DFT results

Task: estimate the r2SCAN result for Ru$_{63}$Sb (Fmm2).
Answer: magnetic moment per atom 0.00 Bohr magnetons per atom

Q: What does r2SCAN give for ilmenite-type magnesium metastannate?
A: The magnetic moment per atom is 0.00 Bohr magnetons per atom.

Task: estimate the r²SCAN+rVV10 result for Sn$_{4}$In$_{2}$NiSc$_{2}$ (Cmmm).
Answer: magnetic moment per atom 0.00 Bohr magnetons per atom

Task: estimate the r2SCAN result for La7Ge3 (P63mc).
Answer: magnetic moment per atom 0.00 Bohr magnetons per atom

Task: estimate the r²SCAN+rVV10 result for Tl2BaSnTe4 (I-42m).
Answer: magnetic moment per atom 0.00 Bohr magnetons per atom

Q: What does r²SCANh give for Al$_{15}$Mg$_{24}$SbN$_{32}$ (P1)?
A: The magnetic moment per atom is 0.00 Bohr magnetons per atom.

Task: estimate the r²SCAN+rVV10 result for Ti$_{2}$AsTe$_{2}$ (R$\bar{3}$m).
Answer: magnetic moment per atom 0.00 Bohr magnetons per atom

Task: estimate the HSEsol result for ordered Al$_{2}$Ge$_{0.0625}$Si$_{0.9375}$Te (P$\bar{4}$).
Answer: magnetic moment per atom 0.00 Bohr magnetons per atom

Q: What does r2SCAN give for SmRh3B (#221) (remark: 4f moments left out; the magnetic order is undecided)?
A: The magnetic moment per atom is 0.12 Bohr magnetons per atom.

Task: estimate the r2SCAN result for GaAg$_{4}$Mg$_{3}$ (R$\bar{3}$m).
Answer: magnetic moment per atom 0.00 Bohr magnetons per atom

Q: What does r2SCAN give for Zn$_{9}$Pd$_{2}$La (I4$_{1}$/amd)?
A: The magnetic moment per atom is 0.00 Bohr magnetons per atom.

Task: estimate the r²SCAN+rVV10 result for TiNbB4 (P6/mmm).
Answer: magnetic moment per atom 0.00 Bohr magnetons per atom

Q: What does vdW-DF-cx give for 1T-platinum diselenide?
A: The magnetic moment per atom is 0.00 Bohr magnetons per atom.

Task: estimate the PBEsol result for WYC$_{2}$ (Pnma).
Answer: magnetic moment per atom 0.00 Bohr magnetons per atom

Task: estimate the HSE06 result for La8GaAl7O24 (R-3).
Answer: magnetic moment per atom 0.00 Bohr magnetons per atom

Task: estimate the HSE06 result for ordered CaSn$_{1.875}$Ge$_{0.125}$O$_{5}$ (Cm).
Answer: magnetic moment per atom 0.00 Bohr magnetons per atom

Q: What does r2SCAN give for SnIn$_{2}$Ag$_{8}$ (C2/m)?
A: The magnetic moment per atom is 0.00 Bohr magnetons per atom.

Q: What does r²SCAN+rVV10 give for Nd$_{3}$Se$_{4}$ (I$\bar{4}$3d) (remark: 4f moments left out)?
A: The magnetic moment per atom is 0.00 Bohr magnetons per atom.

Task: estimate the r2SCAN result for SnPd$_{2}$Li (Fm$\bar{3}$m).
Answer: magnetic moment per atom 0.00 Bohr magnetons per atom

Q: What does r²SCAN+rVV10 give for Cd$_{2}$SrCl$_{6}$ (P$\bar{3}$1m)?
A: The magnetic moment per atom is 0.00 Bohr magnetons per atom.

Task: estimate the r2SCAN result for Hf$_{3}$SiN (Cmcm).
Answer: magnetic moment per atom 0.00 Bohr magnetons per atom

Q: What does r²SCAN+U+rVV10 give for bixbyite yttria?
A: The magnetic moment per atom is 0.00 Bohr magnetons per atom.

Q: What does r²SCAN0 give for WSr$_{16}$Si$_{7}$O$_{32}$ (P1)?
A: The magnetic moment per atom is 0.04 Bohr magnetons per atom.

Task: estimate the HSE06 result for Al$_{2}$GeO$_{5}$ (Cmcm).
Answer: magnetic moment per atom 0.00 Bohr magnetons per atom

Task: estimate the r2SCAN result for Ni$_{9}$NdCe$_{2}$ (R$\bar{3}$m) (remark: 4f moments left out).
Answer: magnetic moment per atom 0.00 Bohr magnetons per atom

Q: What does r2SCAN give for Ta2ReRu (Fm-3m)?
A: The magnetic moment per atom is 0.00 Bohr magnetons per atom.

Q: What does r2SCAN give for Li$_{2}$B (P$\bar{3}$m1)?
A: The magnetic moment per atom is 0.00 Bohr magnetons per atom.

Task: estimate the r2SCAN result for Cr$_{2}$Ce$_{3}$N$_{6}$ (I4/mmm).
Answer: magnetic moment per atom 0.00 Bohr magnetons per atom

Q: What does r2SCAN give for Zr$_{4}$CuTe$_{8}$ (F$\bar{4}$3m)?
A: The magnetic moment per atom is 0.00 Bohr magnetons per atom.

Q: What does HSE06+D3 give for GaHg$_{2}$CuSe$_{4}$ (I$\bar{4}$2m)?
A: The magnetic moment per atom is 0.00 Bohr magnetons per atom.

Task: estimate the r2SCAN result for NiZrBC (P4/nmm).
Answer: magnetic moment per atom 0.00 Bohr magnetons per atom

Task: estimate the r2SCAN result for Ba$_{7}$Sr$_{8}$MgO$_{32}$ (P1).
Answer: magnetic moment per atom 0.00 Bohr magnetons per atom